Simulation summary

At the DFT-HSE06 level, the (101) surface of CoAuSn4 (P4/mmm) (7.4 Å film) (remark: doubtful: it includes the strain energy of another functional's geometry) shows a specific surface energy of 0.5 J/m². At the DFT-r2SCAN level, Zr2Al3 (P4/m) shows a N(E) within ~0.2 eV of EF of 0.483 states/eV per atom. At the r2SCAN+SOC level, the (10-11) Mg4YCu2 surface (R-3m) (4.1 Å film) shows an E_vac − EF of 3.5 eV. According to HSE06+D3(BJ), a neutral selenium vacancy (VSe) (site 2 of 2) in ordered HfS1.6Se0.4 (P3m1) (45-atom cell) has a calculated energy separation between the highest filled and lowest empty states of 0.000 eV.